At the r2SCAN+rVV10 level, Pbcn-phase HfO₂ with La and Ta substituting 6.25% and 6.25% of the cations, respectively (stress-free, Hf₂₈La₂Ta₂O₆₄ SQS supercell, one configuration) shows a crystal volume per cation-sublattice site of 36.62 Å^3. At the r2SCAN+rVV10 level, La-doped wurtzite ZnO with La on 8.33% of cation sites and charge-compensating vacancies on 4.17% of cation sites (stress-free, Zn₄₂La₄O₄₈ SQS supercell, one configuration) shows a crystal volume per cation-sublattice site of 24.09 Å^3, an axial ratio c/a of 1.631 and an average internal structural parameter u of 0.3716.